1. amorphous Ga-Zn oxide (Ga:Zn = 5:1), Ga atom (bonded to 4 O; to 5 O without the defect; 3.18 Å from the defect) at an O vacancy holding two H (charge +2; as one H on metal and a hydroxyl; the missing O was bonded to 3 Ga; nearest metals Ga at 1.6 Å, Ga at 2.6 Å, Ga at 3.0 Å, Ga at 3.3 Å and Ga at 3.3 Å): r2SCAN (remark: such values missed their lab check; a learned potential made the glass) quadrupole interaction constant C_Q of the ⁷¹Ga nucleus -19.1 MHz, electric-field-gradient (EFG) asymmetry η 0.67
2. amorphous indium gallium oxide with an atomic In:Ga ratio of 1:2, Ga atom (bonded to 6 O; 3.71 Å from the defect) at an O vacancy holding two H (charge +2; as one H on metal and a hydroxyl; the missing O was bonded to 2 In and 1 Ga; nearest metals Ga at 1.9 Å, In at 2.7 Å, Ga at 3.0 Å, Ga at 3.2 Å and In at 3.4 Å): r2SCAN (remark: such values missed their lab check; a learned potential made the glass) quadrupole interaction constant C_Q of the ⁷¹Ga nucleus 16.3 MHz, electric-field-gradient (EFG) asymmetry η 0.09
3. amorphous In-Ga-Zn oxide (In:Ga:Zn = 1:4:1), Ga atom (bonded to 4 O; 4.00 Å from the defect) at an O vacancy holding one H (charge -1; as H on metal; the missing O was bonded to 3 Ga and 1 Zn; nearest metals Ga at 1.5 Å, Ga at 1.8 Å, Zn at 2.2 Å, Ga at 2.4 Å and Zn at 3.4 Å): HSE06 on r2SCAN geometries (remark: such values missed their lab check; a learned potential made the glass; it may ionize in a larger cell; metals trap two of the electrons, and in HSE06 such forms are almost never as stable as charge +1) quadrupole interaction constant C_Q of the ⁷¹Ga nucleus 19.1 MHz
4. amorphous indium gallium oxide with an atomic In:Ga ratio of 1:5, Ga atom (bonded to 5 O at 1.82 to 2.11 Å), defect-free, quenched sample 5: LAK on r2SCAN geometries (remark: such values missed their lab check; a learned potential made the glass; the sign means little, as η is near 1) quadrupole interaction constant C_Q of the ⁷¹Ga nucleus -20.0 MHz
5. a-In–Ga–Zn–O with cation ratio In:Ga:Zn = 3:2:1, Ga atom (bonded to 4 O; 3.04 Å from the defect) at an O vacancy holding one H (charge +1; as H on metal; the missing O was bonded to 1 In and 2 Ga; nearest metals Ga at 1.7 Å, Ga at 2.1 Å, In at 2.5 Å, Ga at 3.0 Å and Zn at 3.6 Å): HSE06 on r2SCAN geometries (remark: such values missed their lab check; a learned potential made the glass) quadrupole interaction constant C_Q of the ⁷¹Ga nucleus 9.9 MHz
6. amorphous indium gallium oxide with an atomic In:Ga ratio of 3:1, Ga atom (bonded to 4 O; 3.81 Å from the defect) at an O vacancy (charge +2; the missing O was bonded to 3 In and 1 Ga; nearest metals In at 2.2 Å, Ga at 2.2 Å, In at 2.3 Å, In at 2.5 Å and In at 3.3 Å): HSE06 on r2SCAN geometries (remark: such values missed their lab check; a learned potential made the glass; the structure isn't a minimum in HSE06) quadrupole interaction constant C_Q of the ⁷¹Ga nucleus 13.7 MHz
7. Ga2O3 in the amorphous state, Ga atom (bonded to 4 O; 3.34 Å from the defect) (the lower in coupling of 2 such) at an O vacancy (charge 0; the missing O was bonded to 3 Ga; nearest metals Ga at 1.4 Å, Ga at 1.5 Å, Ga at 2.3 Å, Ga at 3.3 Å and Ga at 3.3 Å): LAK on r2SCAN geometries (remark: such values missed their lab check; a learned potential made the glass) quadrupole interaction constant C_Q of the ⁷¹Ga nucleus -7.2 MHz
8. amorphous Ga-Zn oxide (Ga:Zn = 2:1), Ga atom (bonded to 4 O; 3.72 Å from the defect) at interstitial H (charge +1; as a hydroxyl; nearest metals Ga at 2.2 Å, Ga at 2.4 Å, Ga at 2.6 Å, Ga at 3.1 Å and Zn at 3.3 Å): LAK on r2SCAN geometries (remark: such values missed their lab check; a learned potential made the glass) quadrupole interaction constant C_Q of the ⁷¹Ga nucleus 24.4 MHz
9. a-In–Ga–Zn–O with cation ratio In:Ga:Zn = 2:3:1, Ga atom (bonded to 5 O; 3.85 Å from the defect) at an O vacancy holding one H (charge -1; as H on metal; the missing O was bonded to 1 In, 1 Ga and 1 Zn; nearest metals In at 1.8 Å, Zn at 2.1 Å, Ga at 2.3 Å, In at 3.2 Å and In at 3.3 Å): HSE06 on r2SCAN geometries (remark: such values missed their lab check; a learned potential made the glass; it may ionize in a larger cell; metals trap two of the electrons, and in HSE06 such forms are almost never as stable as charge +1; includes a lasting rearrangement of the glass) quadrupole interaction constant C_Q of the ⁷¹Ga nucleus -12.8 MHz
10. a-In–Ga–Zn–O with cation ratio In:Ga:Zn = 1:3:2, Ga atom (bonded to 4 O; 3.86 Å from the defect) at interstitial H (charge -1; as H on metal; nearest metals Zn at 1.7 Å, Zn at 1.7 Å, Ga at 2.6 Å, Ga at 3.0 Å and Zn at 3.6 Å): LAK on r2SCAN geometries (remark: such values missed their lab check; a learned potential made the glass; usually not the lowest form at this charge) quadrupole interaction constant C_Q of the ⁷¹Ga nucleus -20.6 MHz